According to DFT-PBEsol, Pb3CdSTe3 (space group R3m, rhombohedral) has a bulk modulus of 51 GPa.
At the DFT-r2SCAN level, AlNb4 (space group I4/m, tetragonal) (same cell size and shape as AlW4) shows a mean distance to the nearest neighbour of 2.670 Å and a mean distance from the Nb site to its 14 nearest neighbours of 2.911 Å.
At the DFT-HSE06 level, WMoN (space group P4/nmm) shows a lowest optical phonon at the zone centre (negative if imaginary) of 107.0 cm⁻¹.
According to DFT (LDA), GaSbNAs (space group Pmn21, orthorhombic) has a formation energy of 0.1 eV/atom.
At the DFT-HSE06 level, Ba3Lu2S6 (space group I4/mmm, tetragonal) shows a mean electron effective mass of 0.90 m_e.
At the PET-OMat-S (machine-learned potential) level, W2CoRu5 (space group I4/mmm) shows a shear modulus (Hill average) of 150.9 GPa, a Young's modulus (Hill average) of 385.7 GPa, an elastic constant C11 of 524.0 GPa, an elastic constant C12 of 107.7 GPa, an elastic constant C13 of 232.5 GPa and an elastic constant C33 of 412.2 GPa.
According to MACE-MPA-0 (machine-learned potential), BaAgInGa2 (space group Imm2, orthorhombic) has a volume of 25 Å³/atom.
At the DFT-HSE06 level, TeSO6 (space group R-3) shows a theoretical band gap of 3.0 eV.